Computed values

| compound | symmetry | method | cell volume per atom [A^3/atom] |
|---|---|---|---|
| CaZnSn2P4 | I-4 | DFT (r2SCAN) | 25.8 |